First-principles data

1. cesium auride (CsAu) [Pm-3m, cubic], uniaxially strained by -3.6% along [001]: DFT-PBEsol lowest zone-centre optic mode frequency (negative when imaginary) 60.50 cm-1